Computed values

[GGA-PBEsol] monoclinic Zn3Ni2Nb2 in No. 12, +2% uniaxial strain along [010], other dimensions held: density of states within about 0.2 eV of the Fermi level = 0.649 states/eV per atom, energy relative to the unstrained cell = 3.524 meV/atom, uniaxial stress, positive in tension = 4.621 GPa
[GGA-PBEsol] monoclinic GaInAl4P4As2 in No. 8, +3% uniaxial strain along [001]: volume = 22.3 Å³ per atom
[EV93] tetragonal Ag3MnSe4 in No. 121, spins ferromagnetic: magnetic moment = 0.25 μB per atom
[r²SCAN] VCo3 in P63/mmc, -2% biaxial strain in the (10-10) plane: density of states within about 0.4 eV of the Fermi level = 0.789 states/eV per atom, energy relative to the unstrained cell = 15.74 meV/atom, mean in-plane stress, positive in tension = -12.46 GPa